Simulation summary

[DFT-LDA] monoclinic Hg2 S2 Se5 Te3 Zn8 [C2, #5]: average electron effective mass = 0.07 m_e
[BLYP+D3] monoclinic Ge1 Hg1 Te4 Zn1 [C2, #5]: calculated bandgap = 0.17 eV
[hybrid DFT (HSE06)] monoclinic S5 Sc4 Se1 [C2/m, #12], Ca atom occupying a Sc lattice site (next to 5 S and 1 Se), 4.17% Ca: calculated largest spacing between adjacent energy levels near the Fermi level = 0.947 eV, calculated HOMO-LUMO gap = 0.000 eV
[WC] Hf6PtAl2 [P-62m], Cd substituting for Al, 1 in 6 (remark: doubtful: it includes the strain energy of another functional's geometry): substitution energy E_sub = 1.19 eV
[SOGGA] orthorhombic Ca3 Cu1 Rh1 [Pmmn, #59], (100) facet, 12.6 Å film: workfunction = 2.97 eV
[r²SCAN-L] tetragonal Mo₅Si₃ [I4/mcm, #140], Sb atom occupying a Si lattice site (next to 8 Mo and 2 Si), 1 in 18 (remark: doubtful: it includes the strain energy of another functional's geometry): substitution energy E_sub = 3.06 eV
[hybrid DFT (HSE06)] Pt3Ni2CuAl6 [P2/m], Au substituting for Ni, 1 in 4: substitution energy E_sub = 0.86 eV
[vdW-DF-C09] monoclinic As1 Ga1 Na1 [C2/m, #12], (001) facet, 21.3 Å film: electron affinity = 2.29 eV
[DFT (PBEsol)] ZrGeO4 [I41/a], Ni substituting for Zr, 1 in 4: substitution energy E_sub = 11.34 eV
[hybrid DFT (HSE06)] rhombohedral Ni2 Se1 Y2 [R-3m, #166], (10-11) facet, 13.4 Å film (remark: doubtful: it includes the strain energy of another functional's geometry): E_surf = 1.39 J m⁻²
[DFT (PBEsol)] monoclinic Hg1 P2 [Cm, #8], (11-20) facet, 6.7 Å film: workfunction = 4.78 eV
[HSE06@PBE] monoclinic Ge1 Se1 Sn1 Te1 [Pm, #6], two-dimensional structure, 1 layer: calculated bandgap = 0.91 eV